Simulation summary

According to EAM (force field), Ni5Co4Cu3 (Pmm2) (at 20 GPa) has a mean atomic volume of 10.2 A^3/atom.
According to PBEsol, BaSr4Ca4 (I4/mmm) has a mean atomic volume of 47.4 A^3/atom.
According to HSE06+D3(BJ), Ga2Mg2S2Se3 (P-3m1) has a mean atomic volume of 20.9 A^3/atom.
At the r2SCAN level, PbCu3Pd4 (I4/mmm) shows a mean atomic volume of 14.7 A^3/atom.
According to PBEsol, Ga2MgSr2As4 (C2/m) has a mean atomic volume of 23.3 A^3/atom.
According to WC, Ni3Ru (Pm-3m) has a mean atomic volume of 11.2 A^3/atom.
At the r2SCAN level, In5NAs2Sb2 (R3m) shows a mean atomic volume of 28.3 A^3/atom.
At the PET-OMat-S (machine-learned potential) level, MnRb3O4 (I-42m) (at 2 GPa) shows a mean atomic volume of 20.5 A^3/atom.
At the PBEsol level, V4ZnC2As (P-6m2) (-1.5% uniaxial strain along [11-20]) shows a mean atomic volume of 11.5 A^3/atom.
According to r2SCAN, MoTaSi3C5 (P3m1) has a mean atomic volume of 11.6 A^3/atom.
At the MACE-MPA-0 (machine-learned potential) level, PdAg2Sr (Cmcm) shows a mean atomic volume of 23.0 A^3/atom.
According to PET-OMAD-S (machine-learned potential), Ba2TcSe4 (I4/mmm) (+1.2% biaxial strain in the (100) plane) has a mean atomic volume of 27.6 A^3/atom.
According to SevenNet-0 (machine-learned potential), Ba2CoF6 (I4/mmm) has a mean atomic volume of 15.8 A^3/atom.
According to SCAN+rVV10, B3AlSb3As (Pmm2) has a mean atomic volume of 19.3 A^3/atom.
According to PET-OMat-S (machine-learned potential), Na3PTe4 (Pmn2_1) has a mean atomic volume of 34.1 A^3/atom.
According to r2SCAN, AgSnLaN (Cmcm) has a mean atomic volume of 20.0 A^3/atom.